| compound | space group | functional | small-sphere absorption in water over the 400–700 nm range [μm²/μm³] | small-sphere absorption in water over the 700–1350 nm range [μm²/μm³] |
|---|---|---|---|---|
| NbTa₂W₅ | I4/mmm | r²SCAN | 13 | 4.4 |